First-principles data

gas-phase reaction InH3 → InH + H2
functional: transition-state theory on PBE0-D3(BJ)
remark: not checked against measurements
log10 of the high-pressure-limit rate constant in s⁻¹ at 200 °C: -9.7
log10 of the high-pressure-limit rate constant in s⁻¹ at 300 °C: -5.5
log10 of the high-pressure-limit rate constant in s⁻¹ at 400 °C: -2.6

gas-phase reaction NiHBr → Ni + HBr
functional: transition-state theory on PBE0-D3(BJ)
remark: not checked against measurements; the saddle lies below the separated products; a ground state's spin is unsure
log10 of the high-pressure-limit rate constant in s⁻¹ at 200 °C: -6.0
log10 of the high-pressure-limit rate constant in s⁻¹ at 300 °C: -2.4
log10 of the high-pressure-limit rate constant in s⁻¹ at 400 °C: 0.1

gas-phase reaction Zn(NEt2)2 → ZnH(NEt2) + EtN=CHMe
functional: transition-state theory on CCSD(T)//PBE0-D3(BJ)
remark: not checked against measurements
log10 of the high-pressure-limit rate constant in s⁻¹ at 200 °C: -6.2
log10 of the high-pressure-limit rate constant in s⁻¹ at 300 °C: -2.7
log10 of the high-pressure-limit rate constant in s⁻¹ at 400 °C: -0.2

gas-phase reaction TiEt(NMe2)3 → TiH(NMe2)3 + C2H4
functional: transition-state theory on r2SCAN-D4//PBE0-D3(BJ)
remark: not checked against measurements
log10 of the high-pressure-limit rate constant in s⁻¹ at 200 °C: -4.5
log10 of the high-pressure-limit rate constant in s⁻¹ at 300 °C: -1.5
log10 of the high-pressure-limit rate constant in s⁻¹ at 400 °C: 0.7